Formula & Case & Functional & Remark & Result \\
\hline
amorphous oxide with a metal composition of In:Ga:Zn = 1:3:2 & Ga atom (bonded to 4 O at 1.81 to 1.89 Å), sample 6, generated by quenching, no defect introduced & HSE06 on r2SCAN geometries & such values missed their lab check; a learned potential made the glass & C_Q (e²qQ/h) of ⁷¹Ga 11.6 MHz \\
aqueous conversion of [In(C3H7NO2)(OH)(H2O)4]²⁺ (octahedral, singlet, ligand bound by 1 carboxyl O, protonated at amine N) to [In(C3H7NO2)(OH)(H2O)5]²⁺ (pentagonal bipyramidal, singlet, ligand bound by 1 carboxyl O, protonated at amine N) & balanced by liquid water; ligand, in any protonation state: L-alaninate & ωB97M-V/SMD//B3LYP-D4 with no outer waters & not checked against measurements & ΔG° at 25 °C 21.8 kJ/mol \\
2H-WSe2 & Re at the W position, total spin moment of 0 μB in the +1 charge state and 1 μB in the 0 charge state & r2SCAN meta-GGA & probably too deep; this method missed its lab check & (+1/0) defect level above the top of the valence band 0.92 eV; donor ionization energy (+1/0) 0.16 eV \\
reactant complex of the gas-phase abstraction CuI + SiCl3 → Cu + SiCl3I & in the doublet electronic state & PBE0-D3(BJ)//ωB97X-D3(BJ) & not checked against measurements & H(298 K) − ΣH(free reactants, 298 K) -119.0 kJ/mol \\
α-cristobalite SiO2(101) with a single-silanol density of 4.9 nm⁻² & band of the O-H stretch of weakly hydrogen-bonded OH bonded to Si (the higher in wavenumber of 2 such; 2 modes per cell) at the reacting site before the step O-H* + HfCp2Me2 → O-Hf(C5H5)2Me* + CH4, 1.6 nm² supercell & rev-vdW-DF2 & not checked against measurements & infrared intensity per cell for polarization perpendicular to the surface 5.4 km/mol \\
Si–O bond rupture in Si(OH)3-OH on reaction with H3PO4 in aqueous medium & no additional explicit waters, 1 M etchant, associative pathway & ωB97M-V/SMD//B3LYP-D4 & this method missed its lab check & Gibbs free energy barrier at 25 °C (largest rise from the reactants or any preceding minimum) 60.1 kJ/mol; log10 of the Eyring rate constant per bond (s⁻¹) at 25 °C and 1 M etchant 2.3; dilute-limit log k at 25 °C (k = second-order Eyring rate constant per bond in M⁻¹ s⁻¹) 2.3 \\
Ga2O3 in the amorphous state & Ga atom (bonded to 4 O at 1.82 to 1.86 Å) (the higher in coupling of 2 such), sample 8, generated by quenching, no defect introduced & HSE06 on r2SCAN geometries & such values missed their lab check; a learned potential made the glass & C_Q (e²qQ/h) of ⁷¹Ga -11.9 MHz \\
Si–N bond-breaking reaction between HF and Si(NH2)3-NH2 (silicon nitride in the cluster approximation) under aqueous conditions & microsolvated by 4 extra waters, 1 mol/L etchant, associative route & LC-ωPBE-D3(BJ)/SMD//B3LYP-D4 & this method missed its lab check; the change with temperature is unreliable; ωB97M-V's Si-N barriers are far below those from measured etch rates & log10 of the Eyring rate constant per bond (s⁻¹) at 80 °C and 1 M etchant 9.3 \\